We ran r2SCAN on the (11-22) surface of Al3 Cu1 Ti5 [P63/mcm] and found that its surface energy is 1.88 J/m^2. When B2 K1 Na2 Pd6 Sr1 [P6/mmm] (face: (0 0 1)) is calculated with r2SCAN, the ⟨γ⟩_Wulff is 0.67 J/m^2, the flatness of the equilibrium crystal habit is 1.96, the Wulff shape elongation is 1, the sphericity (Wulff construction) is 0.87, the formation energy of a 5 nm nanoparticle is -0.268 eV/atom and the proportion of the equilibrium crystal habit covered by {0001} faces is 38 %. We ran r2SCAN on Ge3 K4 Si20 [Pm-3n] and found that its net magnetic moment μ is 0.00 μB/atom. When the (1 1 2) surface of Ni1 Pt2 Sn6 [P4bm] is calculated with RPBE, the DFT (RPBE) adsorption energy for C* is 3.80 eV, the RPBE-calculated adsorption energy E_ads for CH3 is 0.78 eV and the RPBE-calculated ΔE_ads(C) − ΔE_ads(CH3) is 3.02 eV. We ran r2SCAN on the (112) surface of Rh2ZnTe [I4/mmm] and found that its work function φ is 4.50 eV. When the (0001) surface of Al7 Ba2 Pb1 Zr2 [P-3m1] is calculated with r2SCAN, the surface energy is 0.23 J/m^2. When B2 Gd1 K3 O6 [Pnma] is calculated with r2SCAN, the atomic volume is 14.7 Å3/atom. When Ge1 In2 Li4 Mg1 S6 Te2 [P2] is calculated with r²SCAN+rVV10, the E_form is -1.02 eV/atom.